When B2 HfCo in Pm-3m is calculated with PBE (remark: not the ground state; doubtful), the density of states within about 0.2 eV of the Fermi level is 0.910 states/eV per atom and the largest spin moment on one atom is 0.806 μB. When hexagonal SnAgAu2 in P-6m2 (+1% biaxial strain in the (0001) plane) is calculated with PBE, the density of states within about 0.2 eV of the Fermi level is 0.482 states/eV per atom. We ran LDA on Sc4Te3 in R-3m and found that its density of states within about 0.2 eV of the Fermi level is 0.716 states/eV per atom. We ran MS2 on orthorhombic ordered Sn0.5Ge0.5Te in Pmc2_1 and found that its density of states within about 0.2 eV of the Fermi level is 0.025 states/eV per atom. We ran PBEsol on monoclinic PtNi3Si4 in Pm (+2.4% uniaxial strain along [001], other dimensions held) and found that its density of states within about 0.2 eV of the Fermi level is 0.313 states/eV per atom, its energy relative to the unstrained cell is 5.769 meV/atom and its uniaxial stress, positive in tension is 5.820 GPa. We ran PBE on orthorhombic ordered Na0.5Li0.5MnS2 in Pmm2 (remark: not the ground state) and found that its density of states within about 0.2 eV of the Fermi level is 0.439 states/eV per atom and its largest spin moment on one atom is 3.753 μB. When tetragonal Nb2TaB2 in P4/mbm (+4.5% biaxial strain in the (001) plane) is calculated with LDA, the density of states within about 0.2 eV of the Fermi level is 0.350 states/eV per atom. When RuSi in P63/mmc (at 4.5 GPa) is calculated with r2SCAN, the density of states within about 0.2 eV of the Fermi level is 0.457 states/eV per atom and the enthalpy relative to the P213 structure is 280.7 meV/atom. We ran WC on trigonal InCu2Au2 in P3m1 and found that its density of states within about 0.2 eV of the Fermi level is 0.292 states/eV per atom. As measured, Fe2O3 (α, corundum, R-3c) has an ordered moment of 5 μB (for Fe). When rhombohedral iron(III) oxide (Fe2O3) in R-3c is calculated with LDA, the density of states within about 0.2 eV of the Fermi level is 0.771 states/eV per atom, the spin polarisation near the Fermi level is -98.25 % and the largest spin moment on one atom is 0.922 μB. When BaCd2Sb2 in P-3m1 is calculated with PBEsol (remark: doubtful), the density of states within about 0.2 eV of the Fermi level is 0.047 states/eV per atom. We ran PBEsol on MnP-type nickel monosilicide in Pnma (+2.4% biaxial strain in the (001) plane) and found that its density of states within about 0.2 eV of the Fermi level is 0.247 states/eV per atom, its energy relative to the unstrained cell is 11.96 meV/atom and its mean in-plane stress, positive in tension is 6.484 GPa. We ran PBE on trigonal Sn3In3Au2Ni2 in P3m1 (+0.8% biaxial strain in the (10-10) plane) and found that its density of states within about 0.2 eV of the Fermi level is 0.334 states/eV per atom. When trigonal In3NPAs in P3m1 (+4.5% biaxial strain in the (0001) plane) is calculated with WC, the density of states within about 0.2 eV of the Fermi level is 0.097 states/eV per atom. When Ru2Co3Au3 in P4mm is calculated with RPBE, the density of states within about 0.2 eV of the Fermi level is 1.081 states/eV per atom, the spin polarisation near the Fermi level is -34.24 % and the largest spin moment on one atom is 1.896 μB. We ran PBEsol on rhombohedral VWTiC2 in R3m and found that its density of states within about 0.2 eV of the Fermi level is 0.441 states/eV per atom.